Task: estimate the G0W0@ωB97X-D3(BJ)//ωB97X-D3(BJ) result for gaseous Si(CH2Ph)(OMe)3 (name: (benzyl)trimethoxysilane) (remark: not checked against measurements).
Answer: BE of occupied level 21 (levels counted from the highest, degeneracies grouped) 22.0 eV, BE of occupied level 22 (levels counted from the highest, degeneracies grouped) 22.5 eV, BE of occupied level 23 (levels counted from the highest, degeneracies grouped) 23.4 eV, BE of occupied level 24 (levels counted from the highest, degeneracies grouped) 24.1 eV, BE of occupied level 25 (levels counted from the highest, degeneracies grouped) 26.4 eV and BE of occupied level 26 (levels counted from the highest, degeneracies grouped) 30.8 eV